DFT results

A K-for-Si substitution (KSi) in 3C-SiC (space group F-43m) was studied in DD-RSH-CAM, where its max. stable charge state q equals 1 e and its lowest value of q among the stable charge states equals -1 e.
Within HSE06 hybrid DFT, the B interstitial (B_i) in C (space group Fd-3m) (remark: a lower state may be missing; this method missed its lab check) is found to have a max. stable charge state q of 1 e.
A Ta-for-Zr substitution (TaZr) in ZrHfO4 (space group P21) (ordered alloy) was studied in DD-RSH-CAM (remark: this method missed its lab check), where its max. stable charge state q equals 1 e and its lowest value of q among the stable charge states equals -1 e.
Within HSE06 hybrid DFT, P on Al's site in zinc-blende AlAs (space group F-43m) is found to have a max. stable charge state q of 2 e and a lowest value of q among the stable charge states of -1 e.
In on Ce's site in ceria (CeO2) (space group Fm-3m) was studied in HSE06 hybrid DFT (remark: a further charge may be stable; not checked against measurements), where its max. stable charge state q equals 2 e and its lowest value of q among the stable charge states equals -1 e.
Within DD-RSH-CAM, the Cr interstitial (Cr_i) in beta-Ga2O3 (space group C2/m) (remark: a lower state may be missing; a further charge may be stable; the carriers may be the host's own; a charge may not be stable; this method missed its lab check) is found to have a max. stable charge state q of 5 e.
Ni on Be's site in wurtzite BeO (space group P63mc) was studied in r2SCAN with HSE06 band edges (remark: the carriers may be the host's own; a charge may not be stable; this method missed its lab check), where its max. stable charge state q equals 2 e.
Within r2SCAN+rVV10 with HSE06 band edges, a W-for-Al substitution (WAl) in AlSb (remark: a further charge may be stable) is found to have a max. stable charge state q of 1 e and a lowest value of q among the stable charge states of -1 e.
Within DD-RSH-CAM, the W interstitial (W_i) in sinoite (Si2ON2) (remark: a lower state may be missing; a charge may not be stable; a further charge may be stable; the carriers may be the host's own; this method missed its lab check) is found to have a max. stable charge state q of 4 e.
Within DD-RSH-CAM, Fe on Al's site in ScAl7N8 (space group Cm) (an ordered alloy, on the 2a site with 4 N neighbours at a mean 1.91 Å) (remark: a charge may not be stable; this method missed its lab check) is found to have a max. stable charge state q of 2 e.
Within DD-RSH-CAM, the W interstitial (W_i) in rhombohedral MoS2 (remark: a lower state may be missing; a further charge may be stable; this method missed its lab check) is found to have a max. stable charge state q of 2 e and a lowest value of q among the stable charge states of 0.00 e.
Within DD-RSH-CAM, a F-for-O substitution (FO) in HfO2 (space group Pca21) (Wyckoff 4a site, coordinated by 3 Hf and 1 O, mean neighbour distance 2.21 Å) (remark: this method missed its lab check) is found to have a max. stable charge state q of 1 e and a lowest value of q among the stable charge states of -1 e.
The Ni interstitial (Ni_i) in Al3YN4 (space group Cm) (ordered alloy) was studied in DD-RSH-CAM (remark: a lower state may be missing; a further charge may be stable; this method missed its lab check), where its max. stable charge state q equals 2 e and its lowest value of q among the stable charge states equals 0.00 e.
Within HSE06 hybrid DFT, the Ni interstitial (Ni_i) in GaP (remark: a lower state may be missing; this method missed its lab check) is found to have a max. stable charge state q of 1 e and a lowest value of q among the stable charge states of 0.00 e.
A F-for-O substitution (FO) in rhombohedral TiBaO3 was studied in r2SCAN with HSE06 band edges (remark: a further charge may be stable; this method missed its lab check), where its max. stable charge state q equals 1 e and its lowest value of q among the stable charge states equals 0.00 e.
Within HSE06 hybrid DFT, a P-for-O substitution (PO) in tetragonal TiPbO3 (space group P4mm) (lattice site of multiplicity 1 and Wyckoff letter b, bonded to 1 Ti, bond lengths averaging 1.76 Å) (remark: a lower state may be missing; not checked against measurements) is found to have a max. stable charge state q of 7 e.
Within DD-RSH-CAM, a C-for-S substitution (CS) in hexagonal CdS (remark: a further charge may be stable) is found to have a max. stable charge state q of 3 e.
The B interstitial (B_i) in cubic TiSrO3 was studied in HSE06 hybrid DFT (remark: a lower state may be missing; this method missed its lab check), where its max. stable charge state q equals 3 e and its lowest value of q among the stable charge states equals 0.00 e.
Within r2SCAN with HSE06 band edges, a Si-for-Y substitution (SiY) in YAG (Al5Y3O12) (space group Ia-3d) (remark: this method missed its lab check) is found to have a max. stable charge state q of 1 e and a lowest value of q among the stable charge states of -1 e.
The W interstitial (W_i) in Al7GaN8 (space group Cm) (ordered alloy) was studied in DD-RSH-CAM (remark: a lower state may be missing; a further charge may be stable; this method missed its lab check), where its max. stable charge state q equals 6 e.
A Ba-for-Cu substitution (BaCu) in cuprite (Cu2O) was studied in HSE06 hybrid DFT (remark: a further charge may be stable; this method missed its lab check), where its max. stable charge state q equals 1 e and its lowest value of q among the stable charge states equals 0.00 e.
A Nb-for-Al substitution (NbAl) in AlN was studied in DD-RSH-CAM, where its max. stable charge state q equals 2 e.
The Mn interstitial (Mn_i) in α-GeTe was studied in HSE06 hybrid DFT (remark: a lower state may be missing; a further charge may be stable; this method missed its lab check), where its max. stable charge state q equals 2 e and its lowest value of q among the stable charge states equals 0.00 e.
Within r2SCAN with HSE06 band edges, a Se-for-O substitution (SeO) in ZnO (remark: a further charge may be stable) is found to have a max. stable charge state q of 2 e and a lowest value of q among the stable charge states of 0.00 e.
Interstitial Ni in α-Al2O3 (space group R-3c) was studied in DD-RSH-CAM (remark: a lower state may be missing; a charge may not be stable; the carriers may be the host's own; this method missed its lab check), where its max. stable charge state q equals 4 e.
Within r2SCAN with HSE06 band edges, a Te-for-As substitution (TeAs) in GaAs (remark: this method missed its lab check) is found to have a max. stable charge state q of 1 e and a lowest value of q among the stable charge states of 0.00 e.
Within DD-RSH-CAM, a W-for-Si substitution (WSi) in GeSi3 (space group P-4m2) (ordered alloy, Wyckoff position 1c coordinated by 4 Si atoms at 2.36 Å on average) (remark: a charge may not be stable; this method missed its lab check) is found to have a max. stable charge state q of 0.00 e and a lowest value of q among the stable charge states of -1 e.
The C interstitial (C_i) in ZnTe was studied in r2SCAN+rVV10 with HSE06 band edges (remark: a lower state may be missing), where its max. stable charge state q equals 1 e and its lowest value of q among the stable charge states equals -2 e.
Within DD-RSH-CAM, a C-for-N substitution (CN) in GaN (remark: this method missed its lab check) is found to have a max. stable charge state q of 1 e and a lowest value of q among the stable charge states of -1 e.
Interstitial Co in rutile TiO2 (space group P42/mnm) was studied in HSE06 hybrid DFT (remark: a lower state may be missing; a further charge may be stable; this method missed its lab check), where its max. stable charge state q equals 4 e and its lowest value of q among the stable charge states equals 0.00 e.
Within HSE06 hybrid DFT, a Si-for-In substitution (SiIn) in Al7InN8 (space group Cm) (ordered alloy) (remark: this method missed its lab check) is found to have a max. stable charge state q of 1 e and a lowest value of q among the stable charge states of 0.00 e.
A C-for-S substitution (CS) in tungstenite (WS2) (space group P63/mmc) was studied in DD-RSH-CAM (remark: a further charge may be stable), where its max. stable charge state q equals 0.00 e and its lowest value of q among the stable charge states equals -1 e.